Q: What does HSE06 on r2SCAN geometries give for an O atom (bonded to 3 In; 2.94 Å from the defect) at an O vacancy (charge 0; the missing O was bonded to 3 In and 1 Zn; nearest metals Zn at 1.7 Å, In at 1.8 Å, In at 2.6 Å, In at 3.1 Å and In at 3.3 Å) in InGaZnO$_{4}$ (amorphous, quench rate = 3 K/ps) (remark: such values missed their lab check; a learned potential made the glass)?
A: The quadrupole coupling C_Q of ¹⁷O is 3.93 MHz.